DFT results

Compound; Space group; System; experimental value; Functional; Result
ZnGa2GeN4; Pmn21; temperature: 300, grain: 1000; -; HSE06 hybrid DFT; lattice thermal conductivity along c at 300 K by the Boltzmann equation in HSE06 95.20 W/(m K)
N₂Si₂Sn; Cmc2₁; temperature: 300; -; HSE06 hybrid DFT; "lattice thermal conductivity along c at 300 K by the Boltzmann equation in HSE06 61.35 W/(m K); rise in the lattice thermal conductivity in HSE06 at 300 K with one isotope of each element 8.1 %"
wurtzite AlN; P63mc; temperature: 300; thermal conductivity = 2.5 W/(cm K), or 250 W/(m K) (single crystal, 300 K, grown by sublimation); HSE06 hybrid DFT; lattice thermal conductivity along c at 300 K by the Boltzmann equation in HSE06 312.13 W/(m K)
AlAsMgSe; Pmm2; temperature: 300; -; HSE06 hybrid DFT; lattice thermal conductivity along c at 300 K by the Boltzmann equation in HSE06 15.92 W/(m K)